Simulation summary

| crystal | symmetry | functional | remark | ΔH<sub>mix</sub> relative to MoB<sub>2</sub> (P6/mmm) and WB<sub>2</sub> (P6/mmm) [meV/atom] |
|---|---|---|---|---|
| Mo<sub>2</sub>WB<sub>6</sub> | R-3m, #166 | RPA@r²SCAN | doubtful: the cell and its end members may not have kept one structure | -6.295 |